First-principles data

Compound	Case	Method	Remark	Ga 1s binding energy shift in the initial-state approximation, relative to the Ga mean in the pristine film [eV]	Ga 1s binding energy shift without final-state effects, relative to the same atom in the absence of the defect [eV]
amorphous Ga-Zn-O with Ga:Zn = 2:1	Ga atom (bonded to 4 O; 3.10 Å from the defect) at interstitial H (charge -1; as H on metal; nearest metals Ga at 1.6 Å, Zn at 1.8 Å, Ga at 3.0 Å, Ga at 3.1 Å and Ga at 3.2 Å)	r2SCAN meta-GGA	not checked against measurements; a learned potential made the glass; usually not the lowest form at this charge; includes a lasting rearrangement of the glass; without the cell's charged background, about 0.2 eV higher per unit of positive charge; with the core hole its sign may differ	0.08	-0.03
amorphous In-Ga oxide (In:Ga = 1:5)	Ga atom (bonded to 4 O; 2.77 Å from the defect) at interstitial H (charge +1; as a hydroxyl; nearest metals Ga at 2.3 Å, In at 2.4 Å, Ga at 2.5 Å, In at 2.7 Å and Ga at 2.8 Å)	r2SCAN meta-GGA	not checked against measurements; a learned potential made the glass; without the cell's charged background, about 0.2 eV higher per unit of positive charge; with the core hole its sign may differ	0.92	0.06
amorphous In-Ga-Zn-O (In:Ga:Zn = 1:4:1)	Ga atom (bonded to 4 O and 1 H; to 4 O without the defect; 2.12 Å from the defect) at interstitial H (charge -1; as H on metal; nearest metals Ga at 1.6 Å, Ga at 2.1 Å, In at 3.1 Å, Ga at 3.3 Å and Ga at 3.4 Å)	r2SCAN meta-GGA	not checked against measurements; a learned potential made the glass; usually not the lowest form at this charge; includes a lasting rearrangement of the glass; without the cell's charged background, about 0.2 eV higher per unit of positive charge; with the core hole its sign may differ	0.01	-0.23